Computed values

HSE06 on r2SCAN geometries run on amorphous InGaZnO4 (cooled at 3 K/ps), O atom (bonded to 1 In, 1 Ga and 2 Zn; 3.69 Å from the defect) at interstitial H (charge -1; as H on metal; nearest metals Zn at 1.8 Å, In at 2.0 Å, Zn at 2.1 Å, Ga at 3.1 Å and Ga at 3.4 Å) (remark: such values missed their lab check; a learned potential made the glass; usually not the lowest form at this charge; includes a lasting rearrangement of the glass) finished: quadrupole coupling C_Q of ¹⁷O = -2.37 MHz